Calculated properties

According to r2SCAN, a Zn atom (bonded to 4 O; 3.79 Å from the defect) at an O vacancy holding one H (charge -1; as H on metal; the missing O was bonded to 1 In, 1 Ga and 2 Zn; nearest metals Zn at 1.9 Å, Ga at 1.9 Å, In at 2.3 Å, Zn at 2.4 Å and Ga at 3.5 Å) in low-density amorphous structure of InGaZnO4 at 5.53 grams per cubic centimetre (remark: not checked against measurements; a learned potential made the glass; it may ionize in a larger cell; metals trap two of the electrons, and in HSE06 such forms are almost never as stable as charge +1; without the cell's charged background, about 0.2 eV higher per unit of positive charge; with the core hole its sign may differ) has a Zn 1s binding energy shift in the initial-state approximation, relative to the Zn mean in the pristine film of -0.03 eV and an initial-state contribution to the Zn 1s binding energy shift, referenced to the same atom with no defect present of -0.01 eV.